{"compound": "Ta3SbO10", "space_group": "Pm", "method": "PBE0@PBE", "calculated band-gap energy [eV]": 4.03}
{"compound": "ScAl4BN6", "space_group": "P3m1", "system": "at 4.5 GPa", "method": "HSEsol", "calculated band-gap energy [eV]": 3.53}
{"compound": "KNaTaNbO6", "space_group": "Pmmm", "system": "-0.8% biaxial strain in the (100) plane", "method": "DFT-PBEsol", "calculated band-gap energy [eV]": 1.85}
{"compound": "Li2TaNbS6", "space_group": "R3", "system": "+1% biaxial strain in the (0001) plane", "method": "HSE06@PBE", "calculated band-gap energy [eV]": 1.81}
{"compound": "InGaAl2N4", "space_group": "P-42m", "method": "HSE06@PBE", "calculated band-gap energy [eV]": 2.92}
{"compound": "cubic BZO", "space_group": "Pm-3m", "system": "-0.8% biaxial strain in the (110) plane", "lab value": "unstrained BaZrO3 (cubic perovskite, Pm-3m): band gap = 5.3 eV", "method": "HSE06@PBE", "calculated band-gap energy [eV]": 4.94}
{"compound": "In4Te2SeS", "space_group": "P3m1", "system": "-1% biaxial strain in the (0001) plane", "method": "PBE+D3(BJ)", "calculated band-gap energy [eV]": 0.21}
{"compound": "PtNi2PdGe2Si2", "space_group": "Pm", "system": "on the lattice of PtCoNi2Ge2Si2", "method": "DFT-PBE", "calculated band-gap energy [eV]": 0.00}
{"compound": "FeSb", "space_group": "P63/mmc", "system": "no spin", "method": "LAK", "calculated band-gap energy [eV]": 0.00}
{"compound": "double perovskite Ba2ZnMoO6", "system": "at 16 GPa", "method": "DFT-PBE", "calculated band-gap energy [eV]": 2.13}
{"compound": "WMoSe2Te2", "space_group": "P-6m2", "method": "DFT (r2SCAN)", "calculated band-gap energy [eV]": 0.82}
{"compound": "NaBrF2", "space_group": "R-3m", "system": "on the lattice of NaIF2", "method": "HSE06@PBE", "calculated band-gap energy [eV]": 4.43}